Simulation summary

non-crystalline In-Zn oxide of metal composition In:Zn = 2:1, In atom (neighbours O at 2.06, 2.07, 2.18 and 2.23 Å; H at 1.83 Å; nearest metal Zn at 3.22 Å; 1.83 Å from the defect) at an O vacancy holding one H (charge -1; as H on metal; the missing O was bonded to 3 In; nearest metals In at 1.8 Å, In at 2.0 Å, In at 3.0 Å, In at 3.5 Å and Zn at 3.5 Å) by r2SCAN ΔSCF (remark: not checked against measurements; a learned potential made the glass; it may ionize in a larger cell; metals trap two of the electrons, and in HSE06 such forms are almost never as stable as charge +1; includes a lasting rearrangement of the glass; without the cell's charged background, about 0.2 eV higher per unit of positive charge) → ΔBE(In 3d) relative to the In mean in the defect-free film -0.11 eV
non-crystalline In-Zn oxide of metal composition In:Zn = 5:1, Zn atom (bonded to 4 O; 3.51 Å from the defect) at interstitial H (charge -1; as a hydroxyl; nearest metals Zn at 2.3 Å, Zn at 2.6 Å, In at 2.7 Å, In at 2.7 Å and In at 3.0 Å) by LAK on r2SCAN geometries (remark: such values missed their lab check; a learned potential made the glass; it may ionize in a larger cell; metals trap two of the electrons, and in HSE06 such forms are almost never as stable as charge +1; includes a lasting rearrangement of the glass) → ⁶⁷Zn quadrupole coupling constant (C_Q) -23.3 MHz
Si dangling bond (backed by one Ge, one O and one Si) with added H near the interface of SiO2 on Si0.5Ge0.5(001) strained to Si, at a depth of 0.7 Å in the Si₀.₅Ge₀.₅ from interface 2 by HISS (remark: one site in one model; a lower structure may be missing; the same calculation in HSE06 missed its lab check) → passivation energy ΔE_pass w.r.t. molecular H₂ at E_F − E_VBM = E_g/2 in Si₀.₅Ge₀.₅ (< 0 if exothermic) -1.12 eV
SiO₂(101) (α-cristobalite) with 4.9 F nm⁻², ligand transfer F* + SnCl2 → Cl* + SnFCl, which hands Cl to a top Si atom (originally bonded to 3 O and 1 F), cell area 1.63 nm² by HSE06-D3(BJ)//r2SCAN+rVV10 (remark: not checked against measurements) → energy of adsorption before the reaction step (negative if bound) -0.59 eV, ΔE (separated reactants → separated products) 0.76 eV, reaction energy from the separated reactants to the adsorbed products, before desorption 0.17 eV, E_des of the gaseous product 0.58 eV